First-principles data

Formula & Symmetry & Case & Theory & Remark & Result \\
\hline
Hf2S3O & P21 & +2.4% biaxial strain in the (001) plane, other dimensions held & DFT (PBE) & - & conduction-band effective mass 0.97 m_0 \\
CdIn & P-6m2 & - & DFT (PBE) & - & volume 26 A^3/atom \\
V$_{2}$TiNbSi$_{4}$ & Pmmm & (010) in-plane biaxial strain of -2% & DFT (PBEsol) & - & volume 13 A^3/atom \\
ordered NiSi$_{0.25}$Ge$_{0.75}$ & Pm & (001) in-plane biaxial strain of +3% & DFT (PBE) & - & average DOS within approximately ±0.2 eV of the Fermi level 0.294 states/eV per atom; energy difference ΔE with respect to the unstrained lattice 15.40 meV/atom; average in-plane stress (σ$_{xx}$ + σ$_{yy}$)/2 (tensile > 0) 5.737 GPa \\
Pb2HfNbO6 & P4/mmm & - & MACE-MPA-0 (machine-learned potential) & - & volume 14 A^3/atom \\
WK$_{2}$Cl$_{6}$ & Fm$\bar{3}$m & - & DFT (PBEsol) & - & average DOS within approximately ±0.2 eV of the Fermi level 1.063 states/eV per atom; Hill shear modulus 8.13 GPa; E$_{Hill}$ 20.97 GPa; elastic tensor component C$_{11}$ 24.21 GPa; elastic tensor component C$_{12}$ 12.84 GPa; elastic tensor component C$_{44}$ 10.33 GPa \\
Ga$_{2}$Na$_{2}$Se$_{3}$Te & P3m1 & - & PET-MAD-S 1.6 (machine-learned potential) & doubtful: it includes the strain energy of another functional's geometry & formation energy -0.7 eV per atom \\
Tl3BrI2 & P4/mmm & - & PET-OMAD-S (machine-learned potential) & - & volume 33 A^3/atom \\
CdPbSeTe & R3m & - & DFT (PBEsol) & - & lattice constant a 4.278 Å; c 20.87 Å; density ρ 7.925 g/cm^3; average distance from each atom to its closest neighbor 2.945 Å \\
NiCo$_{2}$Fe$_{2}$ & C2/m & - & DFT (PBEsol) & - & magnetization M 1.8 μB per atom \\
Co$_{2}$PtSi$_{6}$ & Immm & - & DFT (PBEsol) & - & formation energy -0.6 eV per atom \\
BiCu$_{3}$ & Fm$\bar{3}$m & - & DFT (r2SCAN) & - & formation energy 0.4 eV per atom \\
ZrTiSn2S8 & - & sheet, +1.5% biaxial strain in its plane & hybrid DFT (HSE06) & - & conduction band minimum below the vacuum level 6.2 eV \\
Ti$_{4}$CN$_{3}$ & Pm$\bar{3}$m & - & PET-MAD-S 1.6 (machine-learned potential) & without LO-TO splitting & highest Γ-point phonon frequency 569 cm⁻¹ \\
InScY$_{2}$N$_{4}$ & Cm & uniaxially strained by -2.25% along [100] & DFT (PBE) & - & m$_{h}$* (harmonic average over directions) 0.615 m_0; energy difference ΔE with respect to the unstrained lattice 6.273 meV/atom; σ$_{uniaxial}$ (tensile > 0) -6.429 GPa \\
Cd3ZnSe4 & P-43m & - & DFT (PBE) & - & frequency of the lowest Γ-point optical mode (negative values denote imaginary frequencies) 40.37 cm⁻¹; signed birefringence (n$_{ε}$ − n$_{ω}$) 0.000 \\